{"formula": "Ba2TaS2Se2", "sg": "I4/mmm, no. 139", "case": "(100) surface, 4.8 Å thick film", "xc": "GGA-PBEsol", "average DOS within approximately ±0.2 eV of the Fermi level [states/eV per atom]": 0.715}